{"formula": "CH3CH2O on Ru(0001) with 3.1 Me-amd nm⁻² preadsorbed", "case": "1.59 nm² cell, Me-amd: N,N'-dimethylacetamidinate", "xc": "optB88-vdW//rev-vdW-DF2", "remark": "the same calculation in rev-vdW-DF2 missed its lab check on clean surfaces; the clean surface's cell may differ in width", "change in adsorption energy relative to the clean surface (positive = weaker binding) [eV]": 0.76}
{"formula": "ordered Mg0.5Zn0.5Se", "sg": "P-4m2, #115", "case": "H at the Se position, ordered phase of the alloy", "xc": "DFT-HSE06", "nearest-neighbor H-Mg distance (charge state +1) [Å]": 1.87, "magnitude of the H displacement from its lattice site for defect charge +1 [Å]": 0.82, "nearest-neighbor H-Mg distance (charge state -1) [Å]": 1.79, "magnitude of the H displacement from its lattice site for defect charge -1 [Å]": 1.43}
{"formula": "fluorinated (-111)-oriented slab of monoclinic ZrO2 with 18.0 × 10¹⁴ fluorine atoms per cm²", "case": "ligand transfer F* + Ga(CH3)3 → CH3* + GaF(CH3)2, which hands CH3 to a top Zr atom (originally bonded to 5 F and 3 O), surface unit cell of 1.33 nm²", "xc": "ωB97M-V//r2SCAN+rVV10", "remark": "r2SCAN+rVV10 missed its lab check on barriers; a lower path may exist; the starting site has a lower form; the surface is metastable, as it has a lower form", "activation energy from the adsorbed state [eV]": 0.66, "energy of the transition state relative to the isolated reactants [eV]": 0.08, "backward barrier from the adsorbed product state [eV]": 0.54}
{"formula": "ZrSSe (Se-Zr-S from the top) on ZrS2 in the AbC BcA stacking", "case": "anion positions in capital letters, lowest plane first, strained to remove the lattice mismatch", "xc": "optB86b-vdW", "remark": "not checked against measurements; sensitive to the choice of valence shells", "interlayer sliding energy measured from the AbC AbC registry [meV per unit cell]": 27.73, "interlayer separation measured between the facing planes of atoms [Å]": 3.070}
{"formula": "hexafluoroacetylacetone (enol) adsorbed on α-cristobalite SiO2(101) with 4.9 F per nm²", "case": "molecularly adsorbed at 0.61 per nm²", "xc": "r2SCAN+rVV10", "remark": "not checked against measurements", "energy of adsorption, negative when adsorption is favorable [eV]": -0.56}
{"formula": "hydroxyl-covered monoclinic HfO2(-111) with OH densities of 2.3 nm⁻² (terminal) and 2.3 nm⁻² (bridging)", "case": "Hf atom (bonded to 12 C) of intact adsorbed HfCp2Me2, adsorption density 0.76 nm⁻²", "xc": "HSE06 ΔSCF on r2SCAN+rVV10 geometries", "remark": "not checked against measurements; less sure for a transition metal in a compound", "core-level Hf 4f7/2 binding-energy shift (relative to Hf bonded to 12 C in gaseous HfCp2Me2) [eV]": 0.07}
{"formula": "interstitial O near the interface of SiO2 on Si0.75Ge0.25(110) strained to Si", "case": "3.3 Å into the amorphous SiO2 from interface 1, bonded to 2 Si at charge 0, bonded to 2 Si at charge -2, Fermi level at the VBM of Si0.75Ge0.25, against O2 molecules", "xc": "HISS", "remark": "one site in one model; its rebonding leaves an atom further out short of a bond; not converged with the cell's size; not checked against measurements", "E_f (q = -2) [eV]": -0.53}
{"formula": "am-Ga2O3", "case": "O atom (bonded to 3 Ga; 3.20 Å from the defect) at an O vacancy holding two H (charge +2; as one H on metal and a hydroxyl; the missing O was bonded to 3 Ga; nearest metals Ga at 1.8 Å, Ga at 1.8 Å, Ga at 2.3 Å, Ga at 2.9 Å and Ga at 3.3 Å)", "xc": "DFT-r2SCAN", "remark": "such values missed their lab check; a learned potential made the glass", "¹⁷O NMR quadrupolar coupling parameter C_Q [MHz]": 4.36, "quadrupolar asymmetry": 0.85}
{"formula": "reaction Rh(hfac)(CO)2* → Rh(CO)2* + hfac* on Rh(211) precovered with 5.6 Al per nm²", "case": "1.78 nm² cell, hfac: hexafluoroacetylacetonate", "xc": "rev-vdW-DF2", "remark": "DFT didn't follow the whole path", "breaking Rh-O bond distance at the TS [Å]": 2.60, "imaginary frequency of the transition state (magnitude, rigid slab) [cm^-1]": 51, "net QTAIM charge on the adsorbate in the transition state [e]": -2.47, "zero-point energy contribution to the forward activation barrier [eV]": -0.09}
{"formula": "amorphous Ni60Nb40 with one Nb atom replaced by V", "case": "mean value over the sites sampled", "xc": "RPBE on r2SCAN geometries", "remark": "not checked against measurements; a learned potential made the glass; only 2 sites gave a value; sites were chosen for an easy hop of the host's atom", "vacancy binding energy, E_b, with a neighbouring Nb vacancy (positive if attractive) [eV]": -0.08, "jump barrier into an adjacent niobium vacancy [eV]": 0.81}
{"formula": "Ge(110) with a single hydrogen atom chemisorbed on each first-layer germanium atom", "case": "etch step (*Ge)(*GeH)2Ge• + CHF3(g) → (*Ge)(*GeH)2GeF + CHF2(g) (the dangling bond taking F from CHF3), 1.36 nm² supercell", "xc": "r2SCAN+rVV10", "remark": "not checked against measurements", "E_ads of the reactant (negative if bound) [eV]": -0.18, "reaction energy ΔE_r (free reactants → free products) [eV]": 0.55, "reaction energy from separated reactants to adsorbed products [eV]": 0.41, "energy required to desorb the volatile reaction product [eV]": 0.14}
{"formula": "Aurivillius-phase strontium bismuth tantalum oxide", "sg": "Cmc21, #36", "case": "Ga at the Sr position, each chemical potential set to the energy per atom of the pure element", "xc": "rev-vdW-DF2 with HSE06 band edges", "remark": "not checked against measurements", "defect formation enthalpy with the Fermi energy at midgap [eV]": 4.39, "defect charge state q (E_F at midgap) [e]": 1}
{"formula": "amorphous oxide of In and Zn in the atomic ratio 5:1", "case": "In atom (bonded to 5 O; 3.22 Å from the defect) at interstitial H (charge -1; as H on metal; nearest metals In at 1.9 Å, In at 2.0 Å, Zn at 2.7 Å, In at 3.2 Å and In at 3.4 Å)", "xc": "DFT-r2SCAN", "remark": "not checked against measurements; a learned potential made the glass; usually not the lowest form at this charge; without the cell's charged background, about 0.2 eV higher per unit of positive charge; with the core hole its sign may differ", "In 1s binding energy shift in the initial-state approximation, relative to the In mean in the pristine film [eV]": -0.14, "ΔE_B(In 1s, initial state) with respect to the same site in the defect-free cell [eV]": -0.03}
{"formula": "a parallel bilayer of GaSe-type InS on SnSe2 in AbC BccB stacking", "case": "sites lettered from the bottom, anions in capitals, strained to a common lattice", "xc": "HSE06-D3(BJ) on r2SCAN+rVV10 geometries", "remark": "not checked against measurements; sensitive to the layer spacing, which this method didn't relax", "energy relative to AbC AbbA stacking [meV per unit cell]": 4.66}
{"formula": "Si replacing Hf near the interface of (100)-oriented orthorhombic Hf0.5Zr0.5O2 on amorphous SiO2", "case": "interface 1, 6.3 Å deep in orthorhombic Hf0.5Zr0.5O2, O coordination 7", "xc": "DFT-HSE06", "remark": "one site in one model; a metastable level; this method missed its lab check", "defect charge transition energy (+1/0) above the valence band edge of orthorhombic Hf0.5Zr0.5O2 [eV]": 1.01, "E_C − ε(+1/0) for orthorhombic Hf0.5Zr0.5O2 [eV]": 4.56, "E_t − E_v (+1/0), a-SiO2 [eV]": 1.67, "E_c − E(+1/0), amorphous SiO2 [eV]": 5.81, "defect charge transition energy (0/-1) above the valence band edge of orthorhombic Hf0.5Zr0.5O2 [eV]": 5.12, "E_C − ε(0/-1) for orthorhombic Hf0.5Zr0.5O2 [eV]": 0.45}
{"formula": "SiH3Cl adsorbed on a silicon-terminated TaSi2(10-12) slab precovered with 7.9 bromine atoms per nm²", "case": "1.53 nm² surface supercell", "xc": "rev-vdW-DF2", "remark": "this method missed its lab check on clean surfaces; the surface itself rearranges; an adsorbed state may be short-lived; the layer has a lower arrangement that the search missed; may include a further rebuilding of the surface", "E_ad (negative = bound) [eV]": -0.26}
{"formula": "Zn(C2H5)Cl* → Zn(C2H5)* + Cl* on Ni(111)", "xc": "harmonic transition-state theory on rev-vdW-DF2", "remark": "this method missed its lab check on barriers; no saddle, as the path falls straight to the products; a reactant or product has no intact minimum", "log10 k_b (s⁻¹ per site, unit coverages) at 300 °C": 8.4}
{"formula": "aqueous cleavage of the Ge-H bond of GeH2(GeH3)-H (a cluster model of germanium) by F⁻ with NH4⁺", "case": "direct mechanism with no adduct intermediate, 3 additional explicit waters, preformed etchant complex at 1 mol/L", "xc": "PBE0-D3(BJ)/SMD//B3LYP-D4", "remark": "this method missed its lab check; ωB97M-V's barriers for Ge and SiGe are far above those from measured etch rates", "effective activation Gibbs energy at 25 °C (maximum rise above the lowest preceding minimum, reactants included) [kJ mol⁻¹]": 141.3, "log10 of the reaction rate per bond in 1/s from the Eyring equation at 25 °C with the preassociated etchant complex at 1 M": -12.0}
{"formula": "gaseous GaCl3(OH2)", "case": "name: aquatrichlorogallium", "xc": "G0W0@ωB97X-D3(BJ)//ωB97X-D3(BJ)", "BE of occupied level 1 (levels counted from the highest, degeneracies grouped) [eV]": 11.6}
{"formula": "cleavage of the CuO–cod bond of adsorbed CuO(cod) on the (111) surface of Cu", "case": "cod: 1,5-cyclooctadiene", "xc": "harmonic transition-state theory on r2SCAN+rVV10//rev-vdW-DF2", "remark": "the same calculation in rev-vdW-DF2 missed its lab check on barriers; the saddle has no imaginary mode on a rigid slab", "log10 k_f(200 °C) in s⁻¹": 0.6, "log10 k_f(300 °C) in s⁻¹": 2.8, "log10 k_f(400 °C) in s⁻¹": 4.4, "log10 k_b (s⁻¹ per site, unit coverages) at 300 °C": 12.3}
{"formula": "Mo(CO)6 on rutile TiO2(110) with a fluorinated surface of 5.2 terminal and 5.2 bridging F per nm²", "case": "molecularly adsorbed at 0.87 per nm²", "xc": "rev-vdW-DF2//r2SCAN+rVV10", "remark": "not checked against measurements; the gap nearly closes, so it's sensitive to the cell and method; depends on the slab's thickness; the surface is metastable, as it has a lower form", "energy of adsorption, negative when adsorption is favorable [eV]": -0.37}
{"formula": "clean GaAs(110)", "case": "neutral O atom on As's site, 1.35 nm² cell", "xc": "r2SCAN+rVV10", "remark": "this method missed its lab check; includes a rearrangement of the surface", "surface segregation energy from the 6th atomic layer, negative if favorable [eV]": -1.15, "ΔE_seg(L6→L3), negative for favourable segregation [eV]": -0.01, "E(layer 4) − E(layer 6) [eV]": -0.11}
{"formula": "an N vacancy near the interface of HfO2 on GaN(0001)", "case": "1.5 Å into the GaN from interface 1, the Ga face, (0001), of GaN against HfO2, at a site bonded to 4 Ga", "xc": "DFT-HSE06", "remark": "one site in one model; a metastable level; this method missed its lab check", "defect transition level above the valence band of GaN for charge 0 → -1, without lattice relaxation after the transition [eV]": 3.49, "lattice relaxation energy following the vertical 0 → -1 transition [eV]": 0.84, "defect transition level above the valence band of GaN for charge -1 → 0, without lattice relaxation after the transition [eV]": 1.78, "lattice relaxation energy following the vertical -1 → 0 transition [eV]": 0.86, "configuration coordinate displacement ΔQ for the 0/-1 transition [amu^½ Å]": 3.5}
{"formula": "clean β-Si3N4(0001) surface", "case": "F atom (bonded to C; F-C 1.30 Å; one of 2 alike) of intact adsorbed hexafluorobutadiene, adsorption density 0.67 nm⁻²", "xc": "r2SCAN ΔSCF on r2SCAN+rVV10 geometries", "remark": "not checked against measurements; the surface is metastable, as it has a lower form; at best metastable, as a reacted form is lower", "initial-state part of the F 1s shift (relative to F bonded to C in gaseous C4F6, F-C 1.31 Å) [eV]": 1.18}
{"formula": "clean (110) surface of tungsten", "case": "band of the antisymmetric C-H stretch of CH3 bonded to Si (2 modes per cell) at the reacting site after the step SiMe3(NMe2) → SiMe3* + NMe2*, 1.1 nm² supercell", "xc": "rev-vdW-DF2", "remark": "not checked against measurements; the product may have lower forms", "infrared band strength per cell for out-of-plane polarisation [km/mol]": 3.4}
{"formula": "amorphous In-Ga-Zn oxide (In:Ga:Zn = 1:4:1)", "case": "O atom (neighbours Ga at 1.82 Å (which has 4 O), Ga at 1.93 Å (5 O), In at 2.22 Å (2 O); 3.57 Å from the defect) at an O vacancy holding one H (charge -1; as H on metal; the missing O was bonded to 1 In and 2 Ga; nearest metals Ga at 1.8 Å, Ga at 2.0 Å, In at 2.5 Å, Zn at 3.3 Å and Ga at 3.4 Å)", "xc": "DFT-r2SCAN", "remark": "not checked against measurements; a learned potential made the glass; it may ionize in a larger cell; metals trap two of the electrons, and in HSE06 such forms are almost never as stable as charge +1; without the cell's charged background, about 0.2 eV higher per unit of positive charge; with the core hole its sign may differ", "O 1s binding energy shift in the initial-state approximation, relative to the O mean in the pristine film [eV]": -0.61, "ΔE_B(O 1s, initial state) with respect to the same site in the defect-free cell [eV]": -0.48}
{"formula": "4H-carborundum", "sg": "P63mc, #186", "case": "Cl at the C position, polytype 4H, site C_h, q = -1, N_def = 1E20 cm^-3, carrier scattering excluded, direction-averaged", "xc": "r2SCAN + T-matrix and Boltzmann transport", "remark": "this method missed its lab check on dopants that give free carriers; the defect's scattering is probably a little low", "LTC at 300 K with a 20 nm boundary MFP [W m⁻¹ K⁻¹]": 22.6, "LTC at 300 K with a 100 nm boundary MFP [W m⁻¹ K⁻¹]": 46.0, "LTC at 300 K with a 1000 nm boundary MFP [W m⁻¹ K⁻¹]": 93.5}
{"formula": "Hf(NH2)F* fragmentation step giving HfF* + NH2* on a HfN(100) slab with an Hf/N mixed termination", "xc": "harmonic transition-state theory on optB88-vdW//rev-vdW-DF2", "remark": "the same calculation in rev-vdW-DF2 missed its lab check on barriers", "log10 k_f(200 °C) in s⁻¹": -3.1, "log10 k_f(300 °C) in s⁻¹": -0.4, "log10 k_f(400 °C) in s⁻¹": 1.6, "log10 k_b (s⁻¹ per site, unit coverages) at 300 °C": 11.3}
{"formula": "fluorinated wurtzite ZnO(10-10) with 11.9 F/nm²", "case": "ligand transfer F* + SiF3Cl → Cl* + SiF4, which hands Cl to a top Zn atom (originally bonded to 4 F and 1 O), surface unit cell of 1.34 nm²", "xc": "ωB97M-V//r2SCAN+rVV10", "remark": "r2SCAN+rVV10 missed its lab check on barriers; a higher saddle may lie on the way; other bonds change too; the saddle covers only a later part of the step; the saddle may be that of another motion; the surface is metastable, as it has a lower form", "ΔE‡ from an intermediate [eV]": 0.65, "energy of the transition state relative to the isolated reactants [eV]": -0.37}
{"formula": "Si0.5Ge0.5(100), with OH on each dimer's Si and H on its Ge, on alternate sides of the row", "case": "etch step (*GeH)(*Si)2Si(OH) + HF(g) + H2O(g) → (*GeH)(*Si)2SiF + H2O(g) + H2O(g) (HF replacing OH, with H2O as the proton's relay), at the Si that starts bonded to O at 1.66, Si at 2.35, Si at 2.36 and Ge at 2.47 Å, whose 1.66 Å bond breaks, 1.22 nm² cell", "xc": "r2SCAN+rVV10", "remark": "its k-points omit Γ, so the gap may be too wide; one random arrangement of the alloy; the saddle covers only part of the step", "computed gap between the highest occupied and lowest unoccupied levels of the thin slab at the TS, including surface states [eV]": 1.44}
{"formula": "Lu-substituted Pbca ZrO2 (antipolar orthorhombic), Lu/(all cations) = 6.25%, compensating O vacancy site fraction = 1.56%", "case": "polar-phase (111) in-plane lattice, ε_∥ = +2%, this phase in its lowest-energy epitaxial orientation, single quasirandom Zr30Lu2O63 supercell", "xc": "r2SCAN+rVV10", "remark": "not checked against measurements", "ΔE vs. polar Pca21 film [meV per formula unit]": -3.4}
{"formula": "4-atom Mn cluster on bare C54-TiSi2(001)", "case": "most stable structure that is 3D or stands on the surface", "xc": "r2SCAN+rVV10", "remark": "the thin slab distorts; the surface is metastable, as it has a lower form", "minimum Mn–Mn distance within the cluster [Å]": 2.50, "shortest bond length to surface Si [Å]": 2.35, "total Bader charge of the cluster [e]": 0.23, "net Hirshfeld spin moment of the cluster [Bohr magnetons]": 1.4, "metal–support adhesion energy of the whole cluster, with the free cluster held in its adsorbed shape (positive if bound) [eV]": 6.99}